Formula & Symmetry & Case & Functional & Remark & Result \\
\hline
As4 Nb3 Se4 Ta1 & C2, #5 & at 10 GPa & DFT-HSE06 & - & calculated band gap 0.00 eV \\
Au2 Ba3 O1 Sr1 & C2/m, #12 & +1% uniaxial strain along [010] & optB86b-vdW & - & calculated band gap 0.00 eV \\
Ga1 In3 Se2 Te2 & R3m, #160 & - & HLE17 & - & mean electron mass 0.16 m_e \\
C24H28N2O4 & C2/c, #15 & - & optB88-vdW & - & calculated band gap 1.72 eV \\
C1 Cr1 W1 Zr1 & P-6m2, #187 & - & RPA@PBEsol & doubtful: it includes the strain energy of another functional's geometry & energy of formation 0.05 eV/atom \\
C1 Si7 & Pm, #6 & - & DFT-r2SCAN & - & shortest distance from Si to its first shell of neighbours 1.944 Å; longest distance from Si to its first shell of neighbours 2.433 Å \\
Ag1 Co1 F4 & Cmmm, #65 & - & MGGAC & - & largest spin moment on one atom 3.186 μB \\
Ag2 Al1 & Cmmm, #65 & -1% uniaxial strain along [010] & rMS-RPBEl & - & density of states within about 0.2 eV of the Fermi level 0.256 states/eV per atom \\
Ge1 Hf2 O8 Si1 & Pmma, #51 & - & DD-r2SCANH & - & calculated band gap 4.46 eV \\
Al1 Hf2 Zn1 & P4/mmm, #123 & - & DFT-r2SCAN & - & energy of formation -0.29 eV/atom \\
B2 Co3 Ga2 & Cmmm, #65 & - & DFT-r2SCAN & - & volume 9.7 Å³/atom \\
Ag2 P1 Sb1 Sr2 & P-6m2, #187 & at 2 GPa & MACE-MPA-0 (machine-learned potential) & - & volume 25.2 Å³/atom \\